{"compound": "clean copper (111) surface", "system": "H2 adsorbed on a full inhibitor layer of ethanol (bound by EtOH → C2H5O* + ½ H2; 4.7 per nm²), 1.48 nm² cell", "method": "transition-state theory on optB88-vdW//r2SCAN+rVV10", "remark": "r2SCAN+rVV10 missed its lab check on layers' densities and losses", "log10 of the molecular desorption rate constant in s⁻¹ at 150 °C": 12.3, "log10 of the molecular desorption rate constant in s⁻¹ at 250 °C": 12.2, "log10 of the molecular desorption rate constant in s⁻¹ at 350 °C": 12.1, "log10 of the molecular desorption rate constant in s⁻¹ at 450 °C": 12.1}
{"compound": "a-Si3N4 substrate with 4.3 NH2 and 4.3 NH per nm² after the Mo(cht)(CO)3 precursor has reacted to give surface-bound Mo(cht)(CO)2 and free CO", "system": "H2 adsorbed, 1.16 nm² cell", "method": "transition-state theory on rev-vdW-DF2//r2SCAN+rVV10", "remark": "not checked against measurements; one patch of a glass that a learned potential made; the slab has a lower form", "log10 of the molecular desorption rate constant in s⁻¹ at 450 °C": 13.1}
{"compound": "clean ruthenium (0001) surface", "system": "(cyclopentadienyl)tris(dimethylamido)hafnium adsorbed on a full inhibitor layer of acetic acid (bound by AcOH → C2H3O2* + ½ H2; 7.6 per nm²), 1.57 nm² cell", "method": "transition-state theory on optB88-vdW//r2SCAN+rVV10", "remark": "not checked against measurements; with estimated vibrations", "log10 of the molecular desorption rate constant in s⁻¹ at 150 °C": 11.2, "log10 of the molecular desorption rate constant in s⁻¹ at 250 °C": 12.7}
{"compound": "bare W(110)", "system": "Mo(CO)6 adsorbed on a full inhibitor layer of methanethiol (bound by MeSH → CH3S* + ½ H2; 8.1 per nm²), 1.48 nm² cell", "method": "transition-state theory on optB88-vdW//r2SCAN+rVV10", "remark": "not checked against measurements; with estimated vibrations", "log10 of the molecular desorption rate constant in s⁻¹ at 150 °C": 11.6, "log10 of the molecular desorption rate constant in s⁻¹ at 250 °C": 12.5}
{"compound": "amorphous Al2O3 with 7.2 OH per nm²", "system": "H2 adsorbed on a full inhibitor layer of acetylacetone (enol) (bound by Hacac + OH* → C5H7O2* + H2O; 3.6 per nm²), 1.11 nm² cell", "method": "transition-state theory on HSE06-D3(BJ)//r2SCAN+rVV10", "remark": "r2SCAN+rVV10 missed its lab check on layers' densities and losses; one patch of a glass that a learned potential made; the slab has a lower form", "log10 of the molecular desorption rate constant in s⁻¹ at 150 °C": 12.9, "log10 of the molecular desorption rate constant in s⁻¹ at 450 °C": 13.2}
{"compound": "amorphous SiO2 with 4.1×10¹⁴ OH/cm²", "system": "tetrakis(dimethylamido)hafnium adsorbed on a full inhibitor layer of HCOOH (bound by HCOOH + OH* → CHO2* + H2O; 4.1 per nm²), 1.45 nm² cell", "method": "transition-state theory on optB88-vdW//r2SCAN+rVV10", "remark": "not checked against measurements; one patch of a glass that a learned potential made; the slab has a lower form; with estimated vibrations", "log10 of the molecular desorption rate constant in s⁻¹ at 150 °C": 10.9}
{"compound": "amorphous HfO2 with 6.7×10¹⁴ OH/cm²", "system": "tetrakis(dimethylamido)hafnium adsorbed on a full inhibitor layer of trimethoxy(propyl)silane (bound by Si(nPr)(OMe)3 + H* → SiC5H13O2* + CH4O; 2.5 per nm²), 1.19 nm² cell", "method": "transition-state theory on HSE06-D3(BJ)//r2SCAN+rVV10", "remark": "not checked against measurements; one patch of a glass that a learned potential made; with estimated vibrations", "log10 of the molecular desorption rate constant in s⁻¹ at 150 °C": 12.1}
{"compound": "bare Co(0001)", "system": "tricarbonyl(trimethylenemethane)ruthenium adsorbed on a full inhibitor layer of ethanol (bound by EtOH → C2H5O* + ½ H2; 5.4 per nm²), less one molecule per cell,, 1.47 nm² cell", "method": "transition-state theory on optB88-vdW//r2SCAN+rVV10", "remark": "not checked against measurements; the reference layer relaxed to a lower form; with estimated vibrations", "log10 of the molecular desorption rate constant in s⁻¹ at 150 °C": 11.2, "log10 of the molecular desorption rate constant in s⁻¹ at 250 °C": 12.4}
{"compound": "clean molybdenum (110) surface", "system": "tetrakis(dimethylamido)molybdenum adsorbed on a full inhibitor layer of (dimethylamino)trimethylsilane (bound by SiMe3(NMe2) → SiC5H14N* + ½ H2; 2.0 per nm²), 1.54 nm² cell", "method": "transition-state theory on r2SCAN+rVV10", "remark": "not checked against measurements; with estimated vibrations", "log10 of the molecular desorption rate constant in s⁻¹ at 150 °C": 12.6}
{"compound": "2×1-reconstructed Si(100) with both atoms of each dimer terminated by one H apiece", "system": "pyridine adsorbed, 1.18 nm² cell", "method": "transition-state theory on HSE06-D3(BJ)//r2SCAN+rVV10", "remark": "not checked against measurements", "log10 of the molecular desorption rate constant in s⁻¹ at 150 °C": 12.9}
{"compound": "TiN(111), with a full layer of NH in the places of the next N", "system": "H2 adsorbed, 0.93 nm² cell", "method": "transition-state theory on rev-vdW-DF2//r2SCAN+rVV10", "remark": "not checked against measurements", "log10 of the molecular desorption rate constant in s⁻¹ at 250 °C": 13.0, "log10 of the molecular desorption rate constant in s⁻¹ at 350 °C": 13.0, "log10 of the molecular desorption rate constant in s⁻¹ at 450 °C": 12.9}
{"compound": "Si0.5Ge0.5(100)-(2×1), with one H on each dimer atom", "system": "SiHCl3 adsorbed, 1.22 nm² cell", "method": "transition-state theory on optB88-vdW//r2SCAN+rVV10", "remark": "not checked against measurements; one random arrangement of the alloy", "log10 of the molecular desorption rate constant in s⁻¹ at 150 °C": 12.1, "log10 of the molecular desorption rate constant in s⁻¹ at 250 °C": 12.8}
{"compound": "bare Pt(111)", "system": "full inhibitor layer of aniline (bound by aniline → aniline*), 1.67 nm² cell, 1.8 molecules per nm²", "method": "transition-state theory on r2SCAN+rVV10", "remark": "this method missed its lab check on layers' densities and losses", "log10 of the molecular desorption rate constant in s⁻¹ at 150 °C": -2.7, "log10 of the molecular desorption rate constant in s⁻¹ at 250 °C": 1.6, "log10 of the molecular desorption rate constant in s⁻¹ at 350 °C": 4.5, "log10 of the molecular desorption rate constant in s⁻¹ at 450 °C": 6.6}
{"compound": "clean iridium (111) surface", "system": "full inhibitor layer of aniline (bound by aniline → aniline*), 1.59 nm² cell, 1.3 molecules per nm²", "method": "transition-state theory on rev-vdW-DF2//r2SCAN+rVV10", "remark": "r2SCAN+rVV10 missed its lab check on layers' densities and losses; one more molecule would fit", "log10 of the molecular desorption rate constant in s⁻¹ at 150 °C": -2.6, "log10 of the molecular desorption rate constant in s⁻¹ at 250 °C": 1.9, "log10 of the molecular desorption rate constant in s⁻¹ at 350 °C": 4.9, "log10 of the molecular desorption rate constant in s⁻¹ at 450 °C": 7.0}